Simulation summary

compound & space group & case & functional & result \\
\hline
GaIn7GeP7 & P1 & intermediate pair & r²SCAN & binding energy Eb of the defect pair (negative for attraction) -0.004 eV \\
Rh2CoZrTi2 & I4mm & - & HSE & calculated VBM–CBM gap 0.0 eV \\
PdPt2Ca4 & R-3m & - & HSE & electronic DOS in a window of about ±0.2 eV centered on the Fermi energy 0.291 states/eV per atom \\
Pt2Nb & Immm & - & HSE03+SOC & electronic DOS in a window of about ±0.2 eV centered on the Fermi energy 0.467 states/eV per atom; Fermi velocity averaged over the Fermi surface 6.860 10⁵ m/s \\
PdCo (11-20) surface & P-6m2 & 6.6-Å-thick slab & GGA-PBEsol & electron work function 4.6 eV \\
MoWS4 & - & neutral S_Mo center in a sheet, 24-atom cell, chemical potentials of the pure elements & HSE & formation enthalpy 7.1 eV \\
Hg2CdMg2Te5 & C222 & - & r2SCAN+D4 & reciprocal of the direction-averaged inverse hole effective mass 0.232 mₑ \\
Al3NiCo4 (11-20) surface & R3m & 6.5-Å-thick slab & GGA-PBEsol & net magnetization 0.7 μB/atom \\
Ir2TaTi (110) surface & P4/mmm & 8.2-Å-thick slab & HISS & electronic DOS in a window of about ±0.2 eV centered on the Fermi energy 0.660 states/eV per atom \\
Zn4YCa & Immm & - & GAM & electronic DOS in a window of about ±0.4 eV centered on the Fermi energy 0.692 states/eV per atom \\
Ga4HgAs4S (11-20) surface & R3m & 8.0-Å-thick slab & r²SCAN & E_surf 0.6 J m-2 \\
TaMo2Si6 & C2/m & (100) surface, 11.8 Å film & vdW-DF3-opt1 & electronic DOS in a window of about ±0.2 eV centered on the Fermi energy 0.359 states/eV per atom \\